Calculated properties

Sr4Nb2O9 [P-1] by r²SCAN → C45 7.8 GPa, C46 0.1 GPa, C56 2.4 GPa
Co<sub>3</sub>CrO<sub>8</sub> [Cc] by r2SCAN+U → C44 66.8 GPa, C55 63.6 GPa, C66 91.6 GPa, C15 1.2 GPa, C25 1.4 GPa, C35 3.1 GPa
C<sub>12</sub>H<sub>24</sub>Ca<sub>2</sub>CoN<sub>6</sub>O<sub>24</sub> [P-1] by r2SCAN+U+rVV10 → C45 4.4 GPa, C46 -2.4 GPa, C56 -3.5 GPa
Ba<sub>5</sub>N<sub>6</sub>Zr<sub>2</sub> [P-1] by r²SCAN → C11 105 GPa, C12 38.7 GPa, C13 40.2 GPa, C22 114 GPa, C23 39.5 GPa, C33 87.5 GPa
CaVF6 [P-1] by r2SCAN+U → C24 15.0 GPa, C25 -6.4 GPa, C26 -0.6 GPa, C34 -0.5 GPa, C35 -0.7 GPa, C36 0.6 GPa
Ba<sub>3</sub>Sb<sub>2</sub> (tribarium diantimonide) [P-3m1] by r2SCAN+rVV10 → C11 50.1 GPa, C12 26.0 GPa, C13 18.0 GPa, C33 40.4 GPa, C44 16.0 GPa, C14 -3.2 GPa
Cu<sub>2</sub>Pt<sub>3</sub>Sc<sub>2</sub> [C2/m] by r²SCAN → C44 22.0 GPa, C55 38.2 GPa, C66 26.2 GPa, C15 -1.2 GPa, C25 40.6 GPa, C35 7.1 GPa
S<sub>5</sub>Sc<sub>5</sub>Si [C2/m] by r²SCAN → C44 46.5 GPa, C55 66.7 GPa, C66 46.9 GPa, C15 -12.9 GPa, C25 0.8 GPa, C35 16.4 GPa
AgO<sub>6</sub>V<sub>2</sub> [P-1] by r²SCAN → C24 9.9 GPa, C25 -5.5 GPa, C26 10.3 GPa, C34 40.6 GPa, C35 -14.4 GPa, C36 5.1 GPa
Mn<sub>2</sub>RhSe<sub>4</sub> [C2/m] by r²SCAN → C11 129 GPa, C12 61.9 GPa, C13 48.1 GPa, C22 120 GPa, C23 43.0 GPa, C33 124 GPa
La<sub>4</sub>S<sub>2</sub>SeSi [P2/m] by r2SCAN+rVV10 → C46 23.8 GPa
FeNiY<sub>2</sub> [Amm2] by r²SCAN → C44 38.9 GPa, C55 35.5 GPa, C66 40.9 GPa
Sc3Bi2Te [C2/m] by r2SCAN+rVV10 → C44 54.1 GPa, C55 53.8 GPa, C66 40.5 GPa, C15 -18.6 GPa, C25 18.8 GPa, C35 0.1 GPa
C<sub>4</sub>H<sub>6</sub>Ag<sub>2</sub>F<sub>6</sub>O<sub>7</sub>S<sub>2</sub> [P-1] by r2SCAN+rVV10 → C45 1.2 GPa, C46 1.5 GPa, C56 -0.7 GPa
Co<sub>2</sub>Ga<sub>5</sub>Zr [I4/mmm] by r²SCAN → C11 221 GPa, C12 51.5 GPa, C13 93.4 GPa, C33 210 GPa, C44 84.0 GPa, C66 84.2 GPa
AlLa<sub>3</sub>MgTe<sub>7</sub> [P6<sub>3</sub>] by r2SCAN+rVV10 → C11 68.9 GPa, C12 21.2 GPa, C13 34.3 GPa, C33 45.2 GPa, C44 24.4 GPa
CaPdPt [Imma] by r²SCAN → C11 223 GPa, C12 77.3 GPa, C13 101 GPa, C22 184 GPa, C23 99.1 GPa, C33 177 GPa
CsO<sub>2</sub>PS [P-1] by r2SCAN+rVV10 → C44 9.7 GPa, C55 7.1 GPa, C66 6.8 GPa, C14 0.4 GPa, C15 -1.1 GPa, C16 -3.3 GPa
AlLa<sub>2</sub>Mg<sub>3</sub>Pd<sub>2</sub> [Cm] by r²SCAN → C44 50.6 GPa, C55 32.5 GPa, C66 25.1 GPa, C15 -2.0 GPa, C25 3.1 GPa, C35 -1.4 GPa
BiSbSc<sub>2</sub>Zr<sub>2</sub> [I4mm] by r²SCAN → C11 111 GPa, C12 69.2 GPa, C13 55.1 GPa, C33 168 GPa, C44 39.2 GPa, C66 52.8 GPa
As<sub>4</sub>Cr<sub>5</sub> [I4/m] by r²SCAN → C11 103 GPa, C12 57.1 GPa, C13 22.5 GPa, C33 138 GPa, C44 57.0 GPa, C66 67.3 GPa
stibivanite (O<sub>5</sub>Sb<sub>2</sub>V) [C2/c] by r2SCAN+U → C44 26.8 GPa, C55 32.8 GPa, C66 9.8 GPa, C15 12.6 GPa, C25 1.3 GPa, C35 21.1 GPa
LaSe<sub>2</sub>Sr [P4/mmm] by r2SCAN+rVV10 → C11 106 GPa, C12 63.7 GPa, C13 16.1 GPa, C33 148 GPa, C44 23.0 GPa, C66 69.1 GPa
AuCu<sub>6</sub>Zn<sub>5</sub> [Immm] by r²SCAN → C44 92.1 GPa, C55 30.0 GPa, C66 90.5 GPa